We ran GGA-PBEsol on BaMoO₆W [No. 149] (remark: doubtful: the cell and its end members may not have kept one structure) and found that its energy of mixing from BaW2O6 and BaMo2O6 in the P-31m structure is -34.74 meV/atom.